| formula | symmetry | method | bulk modulus [GPa] |
|---|---|---|---|
| rhombohedral CSi11 | R3 | GFN1-xTB (tight binding) | 95 |
| monoclinic InN4Sc3 | C2/m | r²SCAN | 205 |